| Formula | Symmetry | Method | ⟨V<sub>Bader</sub>⟩(Ca) [Å^3] | ⟨V<sub>Bader</sub>⟩(Ni) [Å^3] |
|---|---|---|---|---|
| Ca<sub>5</sub>Ni | Pnma, #62 | r2SCAN meta-GGA | 26.8 | 65.4 |